Task: estimate the r2SCAN result for ZnBe2Si3N6 (#5).
Answer: volume 8.9 Å³ per atom

Q: What does r2SCAN+rVV10 give for La2Mg2Te5 (P42/nmc)?
A: The calculated band gap is 0.93 eV.

Task: estimate the r2SCAN+rVV10 result for Pb2InGaTe5 (P21/c).
Answer: density 6.37 g/cm³, energy above competing phases 55 meV/atom and cohesive energy 3.10 eV/atom

Q: What does r2SCAN give for Tb3ScFe8Si4C4 (#15)?
A: The formation energy is -0.41 eV per atom.